compound, space group, case, functional, remark, ionization potential [eV]
alpha-manganese tetrafluoride, -, "(110) facet, terminated by a half layer of F over a half layer of F, F and F, from the bulk band edges", hybrid DFT (HSE06), -, 12.74
BaCa6O(PO4)4, R-3m, "(11-20) surface, ending in 2 Ca over 4 O, from the bulk band edges", hybrid DFT (HSE06), -, 5.04
cadmium pyrophosphate, P-1, "(011) facet, terminated by a half layer of O over Cd, from the bulk band edges", hybrid DFT (HSE06), -, 8.55
AgAl3As2Te2, P-4m2, "(001) facet, terminated by a half layer of Ag over Te, from the bulk band edges", r²SCAN+rVV10, -, 4.46
Ba2InO3F, P4/nmm, "(100) facet, terminated by Ba2InO3F over Ba2InO3F, from the bulk band edges", DFT (r2SCAN), -, 3.85
Ba2VN3, Cmce, "(010) facet, terminated by Ba over N, from the bulk band edges", DFT (r2SCAN), -, 2.03
CsSmMnSe3, Cmcm, "(010) facet, terminated by Cs over 2 Se, from the bulk band edges", r²SCAN+rVV10, 4f levels left out, 3.44
BaAl(BO3)F2, P-62c, "(0001) surface, ending in F over Ba, from the bulk band edges", DFT (r2SCAN), -, 6.37
Ba2SrWO6, R-3, "(0001) facet, terminated by a half layer of Sr over Ba, from the bulk band edges", hybrid DFT (HSE06), -, 4.08
CuAu-I ordered InGaAs2, -, "(100) facet, terminated by GaAs over InAs, from the bulk band edges", r²SCAN+rVV10, -, 5.13
Ag3SnP7, P21/m, "(010) facet, terminated by AgSnP over Ag, from the bulk band edges", hybrid DFT (HSE06), -, 4.71
Mo2NCl7, P-1, "(10-1) surface, ending in half a plane of N over 2 Cl, 2 Cl, MoCl2, Mo, 2 Cl, Mo, MoCl2, 2 Cl, 2 Cl, 2 N, 2 Cl, 2 Cl, MoCl2 and Mo, from the bulk band edges", hybrid DFT (HSE06), -, 7.48
K2AgF4, P21/c, "(10-2) surface, ending in K over F and F, from the bulk band edges", hybrid DFT (HSE06), -, 6.46
scandium molybdate, Pbcn, "(010) facet, terminated by 4 O over Mo and 2 Mo, from the bulk band edges", hybrid DFT (HSE06), -, 10.65
Ca3TeO6, P21/c, "(001) surface, ending in O over O and CaTe, from the bulk band edges", DFT (r2SCAN), -, 6.24
Na3AlP2, Ibam, "(121) surface, ending in Na over Na and NaAl, from the bulk band edges", hybrid DFT (HSE06), -, 3.59
TiSn4O10, P-1, "(112) surface, ending in 5 O over Ti2Sn8O10, from the bulk band edges", hybrid DFT (HSE06), -, 8.67
Sr9Cu2Zn4O14, C2/m, "(001) facet, terminated by Zn over O, from the bulk band edges", DFT (r2SCAN), -, 4.35
cesium sulfamate, P21/c, "(100) facet, terminated by H over O, from the bulk band edges", hybrid DFT (HSE06), -, 7.04
Sb3AsSe6, P21/m, "(10-1) surface, ending in Se over Sb, Se and Sb, from the bulk band edges", hybrid DFT (HSE06), -, 5.24
AuAlSe2, P42/m, "(101) facet, terminated by Se over AlSe, from the bulk band edges", r²SCAN+rVV10, -, 6.37
α-zinc orthovanadate, -, "(010) facet, terminated by a half layer of ZnO2 over VO2, from the bulk band edges", hybrid DFT (HSE06), -, 8.57
BaV3O8, P21/m, "(001) facet, terminated by O over Ba, from the bulk band edges", hybrid DFT (HSE06), -, 5.76
double perovskite strontium yttrium ruthenate, -, "(10-1) facet, terminated by O over O and O, from the bulk band edges", DFT (r2SCAN), -, 5.33